Computed values

1. NiMoTi2 (Fm-3m), in the Ti2MoAl lattice: DFT-LDA net moment 0.0 μB per atom
2. GaGdO3 (R-3c), in the GdAlO3 lattice: GGA-PBEsol net moment 1.4 μB per atom
3. AlGaNi (F-43m), in the CuGaAl lattice: GGA-PBEsol net moment 0.0 μB per atom
4. NbCo5 (Cmmm): GGA-PBEsol net moment 0.8 μB per atom
5. NiPtCo4 (P6/mmm), at a pressure of 6 GPa: MS-B86bl net moment 1.5 μB per atom
6. AgCoLaSi2 (F222): LDA (VWN) net moment 0.2 μB per atom
7. Sn2ZnCuO6 (R3): AM05 net moment 0.1 μB per atom
8. Mo2MgSe4 (Fd-3m): HSE (remark: not the ground state) net moment 0.9 μB per atom
9. Co8RhNi (P4/m): DFT-LDA net moment 1.4 μB per atom
10. RuNi (Pm-3m), in the NiMn lattice: mBEEF net moment 0.0 μB per atom
11. CuPt3Co2 (P4/mmm): mTASK net moment 0.9 μB per atom
12. Ni5Au (P4/mmm): HSE12s (remark: doubtful: the cell isn't fully relaxed) net moment 0.9 μB per atom